Simulation summary

formula	space group	system	theory	remark	result
monoclinic Hf2ZrTaS8	Cm	substitutional Se on the S site (site 6 of 8), 1 of 16 replaced	r2SCAN+rVV10	-	energy of substitution 0.49 eV
Ni2As	Fm-3m	(111) surface, 9.3 Å film	BLYP	doubtful: it includes the strain energy of another functional's geometry	surface energy σ 0.62 J/m2
cubic MgTaRuIr	F-43m	neutral Ta-on-Ru antisite, 32-site supercell	r2SCAN+D3(BJ)	doubtful: the moment doesn't fit the electron count, so bands are partly filled on this k-mesh	total spin magnetic moment of the cell 2.333 μ_B; largest local magnetic moment (spin contribution) 1.067 μ_B
hexagonal ordered TiCl1.5Br1.5	P-62m	neutral Br-site vacancy, 24-site supercell	rev-vdW-DF2	-	density of electronic states g(E) within roughly 0.4 eV on either side of the Fermi level 0.982 states/eV per atom
LaRhAl2	-	(001) slab, film thickness ~11 Å, plane indexed on the ordered lattice	DFT-PBEsol	-	vacuum work function 3.93 eV
ZrFe6Ge6	P6/mmm	neutral Fe vacancy, 39-atom cell	DFT-PBEsol	not the ground state	mean outward relaxation of the nearest neighbours around the defect -0.062 Å; maximum displacement of a host atom from its unrelaxed position 0.130 Å
monoclinic Sr2Ni2Sn2N	C2/m	(010) surface, 6.2 Å thick film	DFT (r2SCAN)	-	density of electronic states g(E) within roughly 0.2 eV on either side of the Fermi level 0.514 states/eV per atom
trigonal Pt2PdNi3	P3m1	-	PET-OMat-S (machine-learned potential)	without LO-TO splitting	ω_max(Γ) 270 cm⁻¹
AgGeSiP3	Cm	(010) surface, 7.5 Å film	PET-MAD-S 1.6 (machine-learned potential)	-	surface energy σ 0.65 J/m2
hexagonal YRh6Si4	P-6m2	neutral Rh-site vacancy (4-fold site), vs. pure elements, 33 atoms/cell	DFT-PBEsol	-	formation energy 2.16 eV
TaMnPt2	P4/mmm	neutral Mn vacancy, 32-atom cell	PBEsol+DMFT	-	highest long-lived on-site d-electron moment in the paramagnetic (PM) phase 2.069 μ_B; largest instantaneous d-shell magnetic moment 2.722 μ_B
monoclinic ordered In0.75Al0.25P0.75As0.25	Cm	neutral interstitial F atom, 32-site supercell	hybrid DFT (HSE06)	-	computed maximum gap around the Fermi energy 1.643 eV; computed E_LUMO − E_HOMO 0.000 eV
hexagonal YPd2Sb	P63/mmc	neutral Sb-site vacancy, 32-site supercell	EV93	-	density of electronic states g(E) within roughly 0.4 eV on either side of the Fermi level 0.567 states/eV per atom
rhombohedral W2O3	R-3c	-	DFT (r2SCAN)	-	mass density 12.94 g/cm^3; mean nearest-neighbour distance 2.077 Å; unit-cell edge length a 4.616 Å; cell parameter along the c axis 17.35 Å; average distance between W and its 6 nearest neighbours 2.109 Å
ZrNb2VN4	Pmm2	-	DFT-PBEsol	-	density of electronic states g(E) within roughly 0.4 eV on either side of the Fermi level 0.408 states/eV per atom; modulus of rigidity (Hill average) 177.5 GPa; modulus of elasticity (Hill average) 447.6 GPa; Poisson's ratio νH in the Hill approximation 0.261
orthorhombic MgZr3	Pmmn	-	EAM (force field)	without LO-TO splitting	ω_max(Γ) 301 cm⁻¹